DFT results

Calculations on WSnTe4 (space group P3m1) with rVV10 yield an E_f of 0.2 eV atom⁻¹.